DFT results

## (2×1) Si(100) with H on every dimer atom, one each, etch step (*Si)2(*SiH)SiF + HF(g) + H2O(g) → (*Si)(*SiH)SiF2 + *SiH + H2O(g) (HF breaking the Si-Si back bond, with H2O as the proton's relay), surface area of 1.18 nm² per cell
ωB97M-V//r2SCAN+rVV10 with a CCSD(T) cluster correction results
remark: not checked against measurements
co-adsorption energy of both molecules before reaction (negative if bound): -0.80 eV
reaction energy (from the separated reactants to the separated products): -0.79 eV
reaction energy (from the separated reactants to the adsorbed products, before desorption): -1.14 eV
desorption energy of the gaseous product: 0.36 eV

## single W adatom on a pseudomorphic W bilayer on the Mo(110) surface
transition-state theory on PBEsol with r2SCAN+rVV10's prefactor results
remark: not checked against measurements; the added element's arrangement is assumed
rate per path of hopping in the easiest direction (25 °C): 0.00019 s⁻¹
rate per path of hopping in the easiest direction (100 °C): 0.30 s⁻¹
rate per path of hopping in the easiest direction (250 °C): 1300 s⁻¹
rate per path of hopping in the easiest direction (400 °C): 140000 s⁻¹

## low-density a-InGaZnO4 model with ρ = 5.24 g·cm⁻³, Ga atom (bonded to 4 O; 3.69 Å from the defect) at an O vacancy (charge 0; the missing O was bonded to 1 In and 2 Zn; nearest metals In at 1.7 Å, Zn at 1.7 Å, Zn at 2.9 Å, Ga at 3.1 Å and Ga at 3.3 Å)
HSE06 on r2SCAN geometries results
remark: such values missed their lab check; a learned potential made the glass
quadrupole coupling C_Q of ⁷¹Ga: 19.9 MHz

## 4H-silicon carbide in P6_3mc, hexagonal, Mg_Si, 4H polytype, charge -1, spin 1/2, on the quasi-cubic site of Si, about Cs symmetry, nucleus: Mg with 4 C at 2.06 to 2.18 Å, part of the defect, 2.18 Å from the atom with the most spin
hybrid DFT (HSE06) results
remark: the isotropic part lacks core polarization
principal ²⁵Mg hyperfine value (smallest in size): 1.10 MHz
principal ²⁵Mg hyperfine value (middle in size): 10.1 MHz
principal ²⁵Mg hyperfine value (largest in size): 10.3 MHz

## tetragonal rutile tin dioxide, Al_Sn, charge state -1, free-carrier scattering neglected, defect concentration 1 × 10²⁰ cm⁻³, directionally averaged
PBEsol (partly with r2SCAN force constants) + T-matrix and Boltzmann transport results
remark: the same calculation in r2SCAN missed its lab check on dopants that give free carriers; the defect's scattering is probably a little low
reduction of the lattice thermal conductivity at 300 K: 17 %
added thermal resistivity at 300 K: 5.5 m K/kW

## amorphous SiO2 with 4.1 OH per nm², reaction Mo(CO)6 → Mo(CO)5* + CO at a full inhibitor layer of (dimethylamino)trimethylsilane (bound by SiMe3(NMe2) + H* → SiC3H9* + C2H7N; 2.8 per nm²), less one molecule per cell,, 1.45 nm² cell, gas at 10 Pa
transition-state theory on optB88-vdW//r2SCAN+rVV10 results
remark: not checked against measurements; one patch of a glass that a learned potential made; the slab has a lower form; with estimated vibrations
Arrhenius activation energy of the reaction from the adsorbed state (250 °C): 1.35 eV
log10 of the rate constant of the reaction from the adsorbed state in s⁻¹ (250 °C): -0.2
log10 of the reverse rate constant in s⁻¹ (250 °C): 9.6
Arrhenius activation energy of desorption of the gaseous product (250 °C): 0.15 eV
log10 of the rate constant of desorption of the gaseous product in s⁻¹ (250 °C): 12.1
log10 of the reaction probability per collision (250 °C): -10.0

## gaseous FeBr2(CO)2, name: dibromodicarbonyliron
ωB97M-V//ωB97X-D3(BJ) results
change in the anion's energy on relaxing from the neutral's geometry: -0.57 eV

## TaN (tantalum nitride) in P-6m2, hexagonal, Ag diffusing by the vacancy mechanism, replacing nitrogen, with a nitrogen-site vacancy as its partner
DFT (r2SCAN) results
remark: not checked against measurements; may not be converged with the cell's size; the host rearranges differently round the pair and the lone vacancy
solute-vacancy binding energy (positive if they attract): 1.13 eV

## gaseous BCl, name: boron monochloride
PBE0-D3(BJ)//ωB97X-D3(BJ) results
remark: not checked against measurements; more diffuse functions might bind the anion more; the ion is at best metastable
adiabatic electron affinity: 0.12 eV
anion vertical detachment energy: 0.34 eV

## gas-phase reaction Mo((CH3)3CN)2(N(CH3)2)2 → Mo(CH3C(CH3)N)((CH3)3CN)(N(CH3)2)2 + CH3
rev-vdW-DF2//PBE0-D3(BJ) results
remark: not checked against measurements
reaction enthalpy at 298 K: 262.3 kJ/mol

## gaseous Ta(NH2)4⁻, singlet, anion of: tetraamidotantalum
ωB97X-D3(BJ) results
remark: the ion is at best metastable
Hirshfeld charge on the Ta atom: 0.13 e
Hirshfeld charge on each amido ligand: -0.28 e

## gas-phase reaction ZrCl4 + HF → ZrFCl3 + HCl
CCSD(T)//PBE0-D3(BJ) results
remark: not checked against measurements
reaction enthalpy at 298 K: -18.1 kJ/mol